Q: What does r2SCAN give for the As-Hf pair (As_{Si}–Hf_{Si}) in alpha-quartz silicon dioxide (charge state +1) (remark: such values missed their lab check)?
A: The ΔEB(O 1s) w.r.t. perfect bulk (initial-state approx., 1 atom, 3.2 Å from defect center) is 0.48 eV, the ΔEB(Si 2p) w.r.t. perfect bulk (initial-state approx., 1 atom, 3.5 Å from defect center) is 1.23 eV, the ΔEB(Si 2p) w.r.t. perfect bulk (initial-state approx., 1 atom, 3.7 Å from defect center) is 0.46 eV, the ΔEB(Si 2p) w.r.t. perfect bulk (initial-state approx., 1 atom, 3.8 Å from defect center) is 1.22 eV, the Si 2p binding energy shift from the defect-free crystal in the initial-state approximation, for one atom 4.1 Å from the defect centre (lower value of 2 site types at this distance) is 0.42 eV and the initial-state chemical shift of the silicon 2p binding energy, referenced to the perfect lattice, for the atom with the higher value of 2 distinct kinds lying 4.1 Å from the centre of the defect is 1.09 eV.

Q: What does r2SCAN give for F on O's site in HfZrO4 (Pc) (polar orthorhombic phase, Hf and Zr in alternate (001) planes, charge -1, on the O site with 2 Zr at 2.03 to 2.16 Å and 1 Hf at 2.13 Å) (remark: such values missed their lab check)?
A: The ΔEB(O 1s) w.r.t. perfect bulk (initial-state approx., 1 atom, 2.4 Å from defect center) is -0.09 eV, the ΔEB(O 1s) w.r.t. perfect bulk (initial-state approx., 1 atom, 2.5 Å from defect center) is -0.15 eV, the ΔEB(O 1s) w.r.t. perfect bulk (initial-state approx., 1 atom, 2.6 Å from defect center) is -0.06 eV, the ΔEB(O 1s) w.r.t. perfect bulk (initial-state approx., 1 atom, 2.7 Å from defect center) is -0.09 eV, the O 1s binding energy shift from the defect-free crystal in the initial-state approximation, for one atom 2.8 Å from the defect centre (lower value of 2 site types at this distance) is -0.26 eV and the initial-state chemical shift of the oxygen 1s binding energy, referenced to the perfect lattice, for the atom with the higher value of 2 distinct kinds lying 2.8 Å from the centre of the defect is -0.13 eV.

Q: What does r2SCAN give for the C-vacancy pair (C_{Al}–V_{O}) in α-aluminium oxide (charge state +3) (remark: such values missed their lab check)?
A: The initial-state chemical shift of the oxygen 1s binding energy, referenced to the perfect lattice, for the atom with the higher value of 2 distinct kinds lying 3.1 Å from the centre of the defect is -0.64 eV, the ΔEB(O 1s) w.r.t. perfect bulk (initial-state approx., 1 atom, 3.6 Å from defect center) is 1.51 eV, the initial-state EB(defective) − EB(pristine) for O 1s, averaged over 2 atoms 4.3 Å from the defect center is 1.57 eV and the ΔEB(O 1s) w.r.t. perfect bulk (initial-state approx., 1 atom, 4.5 Å from defect center) is 1.57 eV.

Q: What does r2SCAN give for the Al-vacancy pair (Al_{Zr}–V_{O}) in baddeleyite (zirconium oxide) (net charge +1, at the O lattice position having 3 Zr atoms 2.05 to 2.16 Å away) (remark: such values missed their lab check)?
A: The ΔEB(O 1s) w.r.t. perfect bulk (initial-state approx., 1 atom, 1.8 Å from defect center) is 0.19 eV, the ΔEB(O 1s) w.r.t. perfect bulk (initial-state approx., 1 atom, 2.0 Å from defect center) is -0.03 eV, the ΔEB(O 1s) w.r.t. perfect bulk (initial-state approx., 1 atom, 2.2 Å from defect center) is 0.01 eV, the ΔEB(O 1s) w.r.t. perfect bulk (initial-state approx., 1 atom, 2.4 Å from defect center) is -0.19 eV, the ΔEB(O 1s) w.r.t. perfect bulk (initial-state approx., 1 atom, 2.5 Å from defect center) is -0.06 eV and the ΔEB(O 1s) w.r.t. perfect bulk (initial-state approx., 1 atom, 3.1 Å from defect center) is 0.18 eV.